Formula	Space group	Functional	Mean interband ε2 from 800 to 2500 nm
V$_4$Mn$_5$Ru	P4/mmm	r2SCAN	28